Calculated properties

[PBE+D3(BJ)] SnS2, 2D sheet: electron affinity = 5.0 eV
[HSE06] (11-20) ordered AlAs0.8Sb0.2 surface [R3m], 4.1 Å film: electron affinity = 3.5 eV
[PBE+D3] SrI2 [Pnma], (100) surface, 6.3 Å film: electron affinity = 2.4 eV
[r²SCAN] Sn3Pb2SrO6, 2D sheet (remark: doubtful): electron affinity = 1.0 eV
[r2SCAN+D4] (11-20) anti-CdCl2-type Cs2O surface, 10.3 Å film: electron affinity = 1.1 eV [experimental value: Cs2O (R-3m): electron affinity 0.6 eV]
[PBE0@PBE] (110) zinc blende CdS surface, 10.5 Å film: electron affinity = 3.9 eV [experimental value: CdS (P63mc): electron affinity 4.5 eV (approximate value)]
[rev-vdW-DF2] (110) HgYCsSe3 surface [Cmcm], 4.1 Å film: electron affinity = 3.4 eV
[PBE] AgLiS [Cmcm], (100) surface, 6.8 Å film: electron affinity = 3.1 eV
[HSE06@PBE] ordered In0.5Ga0.5Se [R3m], 2D sheet, 2 layers (remark: doubtful): electron affinity = 4.1 eV
[PBE+D3(BJ)] Sb2S3 [R-3m], 2D sheet, 1 layer: electron affinity = 5.1 eV
[RPBE] RuSeTe [Pmn21], (100) surface, 9.9 Å film: electron affinity = 4.5 eV
[PBEsol] PbSe [Cmcm], sheet, 2 layers: electron affinity = 3.5 eV [experimental value: PbSe (Fm-3m): electron affinity 4.2 eV]